Calculations on Bi2Sn3Te2S4 [R-3m, #166] with r2SCAN+rVV10 yield a bulk modulus (K) of 37.7 GPa.